{"compound": "a Ge dangling bond (backed by two Ge and one O) near the interface of GeO2 on Ge(001)", "system": "0.9 Å into the Ge from interface 1, total charge 0, reaction: Ge-F + H2O → Ge-OH + HF", "method": "HISS", "remark": "one path at one site in one model; not checked against measurements", "initial-state energy relative to the isolated neutral passivated site and gas-phase H2O [eV]": 0.02, "final-state energy E_FS measured from the neutral passivated site and gas-phase H2O at infinite separation [eV]": 0.15}